{"formula": "ZrPt2S6", "sg": "C2/m", "case": "sheet, layer count 1", "xc": "rVV10", "electron affinity [eV]": 5.02}
{"formula": "GdNi2", "sg": "Fd-3m", "case": "Y substituting for Gd, 1 in 8", "xc": "r²SCAN", "remark": "doubtful: it includes the strain energy of another functional's geometry", "substitution energy [eV]": -0.12}
{"formula": "Nb2Au3", "sg": "I4/mmm", "case": "(110) surface, 6.1 Å film", "xc": "HSEsol", "work function [eV]": 4.51}
{"formula": "Ga3BN3P", "sg": "P3m1", "case": "neutral P-site vacancy (V_P), 32-atom supercell", "xc": "r²SCAN", "mean outward shift of the defect site's first shell of neighbours [Å]": 0.692, "largest shift of a host atom [Å]": 0.699}
{"formula": "Ru4IrNiAl6", "sg": "P4mm", "case": "neutral Ru-site vacancy (V_Ru) (site 3 of 4), relative to the pure elements, supercell of 48 atoms", "xc": "PET-OMAD-S (machine-learned potential)", "defect formation energy [eV]": 1.27}
{"formula": "ZrCu4Al8", "sg": "C2/m", "case": "Zn-for-Al substitution (Zn_Al) (12-fold site), site fraction 1/16", "xc": "GGA-PBEsol", "substitution energy [eV]": -0.26}
{"formula": "AcZnAsO(100)", "sg": "P4/nmm", "case": "4.1 Å slab", "xc": "HSEsol", "ionization energy [eV]": 4.63}
{"formula": "Ca3SnSe4", "case": "(110) film, ~12 Å slab cut parallel to {100} of the cubic parent structure, with Cd occupying the outermost Ca sites", "xc": "optPBE-vdW", "remark": "doubtful", "work function [eV]": 5.12}